Calculated properties

According to r2SCAN on r2SCAN+rVV10 geometries, a surface Al atom (bonded to 3 O, and to C of the adsorbate; 0.5 Å above the adsorbate-free surface's top heavy atom; one of 2 alike) beside reacted InMe3 (split into CH3In (on O) and 2 × CH3 (on Al)) on bare α-Al2O3(0001) (coverage 0.73 per nm²) (remark: other products may be lower) has a Bader charge on Al in the ground state of 2.44 e and a QTAIM charge of Al in the presence of the core hole, including the hole's charge of 2.81 e.